DFT (LDA) run on PbSbO2I, thin film exposing the (110) face, film thickness ~11 Å, plane indexed on the ordered lattice, Cl replacing the outermost I atoms finished: ionization potential (IP) = 5.98 eV
DFT-PBEsol run on Ca2MnI6, two-dimensional structure finished: ionization potential (IP) = 5.88 eV